Task: estimate the DFT-PBEsol result for Co3Al3Si4 [Im-3m].
Answer: electronic DOS in a window of about ±0.4 eV centered on the Fermi energy 0.290 states/eV per atom

Task: estimate the DFT-HSE06 result for an antimony-on-selenium substitution (Sb_Se) in Cd3ZnS2Se2 [Cmm2] (sublattice concentration 1/8).
Answer: calculated energy gap between occupied and unoccupied states 0.773 eV, total spin moment per cell 1 μ_B and highest spin magnetic moment among all atomic sites 0.278 μ_B

Q: What does DFT-PBEsol give for Ta3Nb2N5 [P-6m2]?
A: The electronic DOS in a window of about ±0.4 eV centered on the Fermi energy is 0.123 states/eV per atom, the shear modulus (VRH average) is 245.6 GPa, the Hill-averaged Young's modulus is 598.0 GPa, the elastic constant C11 is 645.8 GPa, the elastic constant C12 is 218.3 GPa and the elastic constant C13 is 154.9 GPa.

Q: What does r2SCAN+rVV10 give for neutral niobium on the iron site (Nb_Fe) in Nb2FePtSn2 [I-42d] (relative to the pure elements, supercell of 24 atoms) (remark: doubtful: it includes the strain energy of another functional's geometry)?
A: The formation energy is 3.16 eV.

Task: estimate the vdW-DF-cx result for an iodine-on-sulfur substitution (I_S) in WSSe [P-6m2] (sublattice concentration 1/8) (remark: doubtful: it includes the strain energy of another functional's geometry).
Answer: energy of substitution 2.16 eV

Task: estimate the DFT-r2SCAN result for the (010) surface of La3GaSi [P2_1/m] (thickness t = 4.9 Å).
Answer: E_vac − EF 2.78 eV

Task: estimate the MACE-MPA-0 (machine-learned potential) result for the (110) surface of Mg4Pt2Ga3 [C2/m] (thickness t = 8.1 Å).
Answer: surface energy per unit area 0.93 J/m^2

Task: estimate the rMS-RPBEl result for the (110) surface of TiCrMnAl [F-43m] (thickness t = 8.4 Å) (remark: doubtful: it includes the strain energy of another functional's geometry).
Answer: surface energy per unit area 2.06 J/m^2

Task: estimate the rVV10 result for a gallium-on-indium substitution (Ga_In) in beta-InSe (sublattice concentration 1/16).
Answer: energy of substitution -0.05 eV

Task: estimate the DFT-r2SCAN result for BaCaY4O8 [F-43m].
Answer: effective mass of electrons 0.47 mₑ

Q: What does r2SCAN+D3(BJ) give for BaBi2F12 [P-1]?
A: The lattice parameter a is 4.994 Å, the cell parameter along the b axis is 5.006 Å and the cell length c is 9.065 Å.

Q: What does r2SCAN+SOC give for the (100) surface of BaMgAg2In [I-4m2] (thickness t = 6.8 Å)?
A: The E_vac − EF is 3.20 eV.